crystal, symmetry, method, result
tetragonal CuRhSrSi2, "I-4m2, no. 119", DFT-r2SCAN, principal EFG component V_zz at the Sr site -1.65 ×10²¹ V/m²; EFG asymmetry (Sr) 0.00; magnitude of the Sr quadrupole coupling constant 12.1 MHz; highest NQR transition frequency for Sr 2.02 MHz; principal EFG component V_zz at the Rh site -3.06 ×10²¹ V/m²; EFG asymmetry (Rh) 0.00
monoclinic ZnAu3Ca3, "C2/m, no. 12", DFT-r2SCAN, principal EFG component V_zz at the Zn site 2.94 ×10²¹ V/m²; EFG asymmetry (Zn) 0.32; magnitude of the Zn quadrupole coupling constant 8.66 MHz; highest NQR transition frequency for Zn 2.55 MHz
tetragonal SnInSc6, "P4/mmm, no. 123", DFT-r2SCAN, principal EFG component V_zz at the In site -0.13 ×10²¹ V/m²; EFG asymmetry (In) 0.00; magnitude of the In quadrupole coupling constant 2.44 MHz; highest NQR transition frequency for In 0.406 MHz; principal EFG component V_zz at the Sn site -0.48 ×10²¹ V/m²; EFG asymmetry (Sn) 0.00
TlPbUCl6, P-31c, r2SCAN+U, principal EFG component V_zz at the Tl site 1.42 ×10²¹ V/m²; EFG asymmetry (Tl) 0.00; principal EFG component V_zz at the Pb site 4.25 ×10²¹ V/m²; EFG asymmetry (Pb) 0.00; principal EFG component V_zz at the Cl site -4.79 ×10²¹ V/m²; EFG asymmetry (Cl) 0.51
tetragonal IrFeSrP2, "I-4m2, no. 119", DFT-r2SCAN, principal EFG component V_zz at the P site 1.83 ×10²¹ V/m²; EFG asymmetry (P) 0.65
monoclinic Ga5In2Mg5, "C2/m, no. 12", DFT-r2SCAN, principal EFG component V_zz at the In site 5.76 ×10²¹ V/m²; EFG asymmetry (In) 0.97; magnitude of the In quadrupole coupling constant 107 MHz; highest NQR transition frequency for In 16.5 MHz
triclinic Co2CuBaF8, "P-1, no. 2", r2SCAN+U, principal EFG component V_zz at the Ba site 14.1 ×10²¹ V/m²; EFG asymmetry (Ba) 0.73; magnitude of the Ba quadrupole coupling constant 80.5 MHz; highest NQR transition frequency for Ba 43.7 MHz; principal EFG component V_zz at the Cu site -22.0 ×10²¹ V/m²; EFG asymmetry (Cu) 0.45
hexagonal Y5Sb3F, "P6_3/mcm, no. 193", DFT-r2SCAN, principal EFG component V_zz at the Sb site 7.23 ×10²¹ V/m²; EFG asymmetry (Sb) 0.02; magnitude of the Sb quadrupole coupling constant 95.0 MHz; highest NQR transition frequency for Sb 28.5 MHz; principal EFG component V_zz at the F site 0.96 ×10²¹ V/m²; EFG asymmetry (F) 0.00
LaPt2Al5, Immm, DFT-r2SCAN, principal EFG component V_zz at the La site 16.3 ×10²¹ V/m²; EFG asymmetry (La) 0.11; magnitude of the La quadrupole coupling constant 81.2 MHz; highest NQR transition frequency for La 17.4 MHz
La3YTe6, R-3, r2SCAN+rVV10, principal EFG component V_zz at the La site -7.83 ×10²¹ V/m²; EFG asymmetry (La) 0.05; magnitude of the La quadrupole coupling constant 39.0 MHz; highest NQR transition frequency for La 8.35 MHz
monoclinic Ga3Ru2La3, "C2/m, no. 12", DFT-r2SCAN, principal EFG component V_zz at the Ru site 17.9 ×10²¹ V/m²; EFG asymmetry (Ru) 0.71; magnitude of the Ru quadrupole coupling constant 199 MHz; highest NQR transition frequency for Ru 55.2 MHz
orthorhombic Zn5MgSc6, "Immm, no. 71", DFT-r2SCAN, principal EFG component V_zz at the Mg site -0.23 ×10²¹ V/m²; EFG asymmetry (Mg) 0.16; magnitude of the Mg quadrupole coupling constant 1.09 MHz; highest NQR transition frequency for Mg 0.324 MHz
rhombohedral MoV2Ti4, "R-3m, no. 166", DFT-r2SCAN, principal EFG component V_zz at the V site -1.06 ×10²¹ V/m²; EFG asymmetry (V) 0.00; magnitude of the V quadrupole coupling constant 1.34 MHz; highest NQR transition frequency for V 0.287 MHz; principal EFG component V_zz at the Mo site -8.11 ×10²¹ V/m²; EFG asymmetry (Mo) 0.00
hexagonal HgFrAs, "P6_3/mmc, no. 194", r2SCAN+rVV10, principal EFG component V_zz at the Fr site -24.4 ×10²¹ V/m²; EFG asymmetry (Fr) 0.00; principal EFG component V_zz at the As site -22.2 ×10²¹ V/m²; EFG asymmetry (As) 0.00; magnitude of the As quadrupole coupling constant 167 MHz; highest NQR transition frequency for As 83.5 MHz
rhombohedral Nb3HfCa3N8, "R-3m, no. 166", DFT-r2SCAN, principal EFG component V_zz at the Ca site -3.00 ×10²¹ V/m²; EFG asymmetry (Ca) 0.19; magnitude of the Ca quadrupole coupling constant 2.96 MHz; highest NQR transition frequency for Ca 0.633 MHz; principal EFG component V_zz at the Hf site 5.10 ×10²¹ V/m²; EFG asymmetry (Hf) 0.00
tetragonal Na2RbAsS4, "I-42m, no. 121", r2SCAN+rVV10, principal EFG component V_zz at the S site 22.1 ×10²¹ V/m²; EFG asymmetry (S) 0.02; magnitude of the S quadrupole coupling constant 37.0 MHz; highest NQR transition frequency for S 18.5 MHz